monolayer GaSe-type AlS on a polar monolayer of α-In2Se3-type Ga2S3, 1×1 on 1×1 cells, the polar layer strained to fit, as the polar layer's dipole switches from away from GaSe-type AlS to toward it by HSE06-D3(BJ) on r2SCAN+rVV10 geometries (remark: not checked against measurements) => energy difference per unit area (final minus initial) 0.51 meV/Å^2, change in the electrostatic potential jump across the slab (upper minus lower vacuum) 3.364 V